Calculated properties

r2SCAN predicts that FePt [Cm] has a magnitude of the Fe spin magnetic moment with spin-orbit coupling of 3.25 Bohr magnetons, a magnitude of the Pt spin magnetic moment with spin-orbit coupling of 0.40 Bohr magnetons and a net spin magnetisation including spin-orbit coupling of 3.52 μB per formula unit.

r²SCAN+U+rVV10 predicts that Br<sub>6</sub>MoPb [C2/m] has a magnitude of the Mo spin magnetic moment with spin-orbit coupling of 2.19 Bohr magnetons.

r2SCAN predicts that RaCo2N2 [I4/mcm] has a magnitude of the Co spin magnetic moment with spin-orbit coupling of 0.72 Bohr magnetons.

r2SCAN predicts that KO<sub>2</sub>Yb [P6<sub>3</sub>/mmc] has a magnitude of the Yb spin magnetic moment with spin-orbit coupling of 0.84 Bohr magnetons and a net spin magnetisation including spin-orbit coupling of 0.92 μB per formula unit.

r2SCAN predicts that ZrMn6Sn4Ge2 [P6/mmm] has a magnitude of the Mn spin magnetic moment with spin-orbit coupling of 3.30 Bohr magnetons.

r²SCAN+rVV10 predicts that CaNa<sub>2</sub>PuSe<sub>4</sub> [P2/m] has a magnitude of the Pu spin magnetic moment with spin-orbit coupling of 3.98 Bohr magnetons.

r²SCAN+U predicts that CaCsI<sub>6</sub>U [P-31c] has a magnitude of the U spin magnetic moment with spin-orbit coupling of 2.76 Bohr magnetons and a net spin magnetisation including spin-orbit coupling of 2.90 μB per formula unit.

r²SCAN+rVV10 predicts that Ba<sub>3</sub>FeSe<sub>6</sub>U [R-3c] has a magnitude of the Fe spin magnetic moment with spin-orbit coupling of 3.51 Bohr magnetons and a magnitude of the U spin magnetic moment with spin-orbit coupling of 1.90 Bohr magnetons.

r²SCAN+rVV10 gives Bi<sub>3</sub>CeS<sub>8</sub>Tl<sub>4</sub> [R-3m] a magnitude of the Ce spin magnetic moment with spin-orbit coupling of 0.90 Bohr magnetons.

r2SCAN gives CoIr5Ga6 [Cmmm] a magnitude of the Co spin magnetic moment with spin-orbit coupling of 1.32 Bohr magnetons and a net spin magnetisation including spin-orbit coupling of 1.08 μB per formula unit.

r²SCAN+U+rVV10 gives HgVCl2 [P-3m1] a magnitude of the V spin magnetic moment with spin-orbit coupling of 2.46 Bohr magnetons.

r2SCAN predicts that AlAuTi<sub>2</sub> [P4/mmm] has a magnitude of the Ti spin magnetic moment with spin-orbit coupling of 0.77 Bohr magnetons.

r²SCAN+U gives Li2FeSnO4 [C2/c] a magnitude of the Fe spin magnetic moment with spin-orbit coupling of 3.42 Bohr magnetons.

r2SCAN predicts that Mn<sub>2</sub>Ni<sub>5</sub>Sn [Pbam] has a magnitude of the Mn spin magnetic moment with spin-orbit coupling of 3.65 Bohr magnetons and a net spin magnetisation including spin-orbit coupling of 10.35 μB per formula unit.

r²SCAN+U+rVV10 gives Cu<sub>2</sub>F<sub>6</sub>Pt [C2/c] a magnitude of the Cu spin magnetic moment with spin-orbit coupling of 0.69 Bohr magnetons and a net spin magnetisation including spin-orbit coupling of 1.82 μB per formula unit.

r²SCAN+U gives BiO<sub>6</sub>UV [P-31c] a magnitude of the V spin magnetic moment with spin-orbit coupling of 1.45 Bohr magnetons.

r2SCAN gives LiLaNp2O8 [Cmmm] a magnitude of the Np spin magnetic moment with spin-orbit coupling of 0.85 Bohr magnetons.

r²SCAN+rVV10 predicts that Cs3Sc3NpS8 [R-3m] has a magnitude of the Np spin magnetic moment with spin-orbit coupling of 2.76 Bohr magnetons.

r2SCAN gives AuFeZn [P4/nmm] a magnitude of the Fe spin magnetic moment with spin-orbit coupling of 2.83 Bohr magnetons.

r²SCAN+rVV10 predicts that KAg2PuCl6 [R-3] has a magnitude of the Pu spin magnetic moment with spin-orbit coupling of 4.54 Bohr magnetons and a net spin magnetisation including spin-orbit coupling of 4.85 μB per formula unit.

r²SCAN+rVV10 predicts that Ag<sub>2</sub>Br<sub>8</sub>ReTl [P2/m] has a magnitude of the Re spin magnetic moment with spin-orbit coupling of 1.65 Bohr magnetons.

r²SCAN+rVV10 predicts that Cs2LiCmCl6 [Fm-3m] has an abs(m<sub>s</sub>) on Cm (SOC) of 6.48 Bohr magnetons and a net spin magnetisation including spin-orbit coupling of 6.83 μB per formula unit.

r2SCAN predicts that IrPt<sub>6</sub>Rh<sub>2</sub> [P-1] has a magnitude of the Rh spin magnetic moment with spin-orbit coupling of 0.78 Bohr magnetons, a magnitude of the Ir spin magnetic moment with spin-orbit coupling of 0.43 Bohr magnetons, a magnitude of the Pt spin magnetic moment with spin-orbit coupling of 0.27 Bohr magnetons and a net spin magnetisation including spin-orbit coupling of 3.49 μB per formula unit.

r²SCAN+rVV10 predicts that BaBr<sub>8</sub>TcTl<sub>2</sub> [P2/m] has a magnitude of the Tc spin magnetic moment with spin-orbit coupling of 2.06 Bohr magnetons.